Computed values

orthorhombic Ta3N5, P_N center, on the 8f site with 4 Ta neighbours at a mean 2.12 Å
functional: DD-RSH-CAM
nearest-neighbor P-N distance (charge state +2): 1.75 Å
P displacement from the ideal lattice site, charge state +2: 2.23 Å